compound	space group	functional	remark	alloy formation enthalpy from the P-6m2 parent compounds Zr2PtPdGa2 and Zr2PtPdAl2 [meV/atom]
Zr4Pt2Pd2AlGa3	#44	HSE06 hybrid DFT	doubtful: it includes the strain energy of another functional's geometry	-5.097